{"compound": "InCd2KTeSe3", "space_group": "Cm, no. 8", "method": "MACE-MPA-0 (machine-learned potential)", "remark": "doubtful: the cell and its end members may not have kept one structure", "energy of mixing ΔE_mix (reference states: KCd2InSe4 and KCd2InTe4, both in space group I-42m) [meV atom⁻¹]": -0.438}
{"compound": "KCd2InTe3Se", "space_group": "Cm", "method": "r2SCAN+D3(BJ)-ATM", "remark": "doubtful: the cell and its end members may not have kept one structure", "energy of mixing ΔE_mix (reference states: KCd2InSe4 and KCd2InTe4, both in space group I-42m) [meV atom⁻¹]": -3.868}
{"compound": "InCd2KTe2Se2", "space_group": "Fmm2, no. 42", "method": "GGA-PBEsol", "remark": "doubtful: the cell and its end members may not have kept one structure", "energy of mixing ΔE_mix (reference states: KCd2InSe4 and KCd2InTe4, both in space group I-42m) [meV atom⁻¹]": -8.241}